InAlN2 in P3m1, +1.5% uniaxial strain along [0001], other dimensions held
functional: HSE
calculated Eg^dir: 1.619 eV
experiment: Al0.5In0.5N (alloy, wurtzite, P63mc): optical gap 2.56 eV (film, sputtered on sapphire, degenerate n-type 10^20-10^21 cm-3, Burstein-Moss shifted)

6H-SiC in P63mc, #186, pressure: 7.5 GPa
functional: r²SCAN
calculated Eg^dir: 3.562 eV
experiment: SiC (3C, F-43m) at ambient pressure: smallest direct gap 6.0 eV (298 K)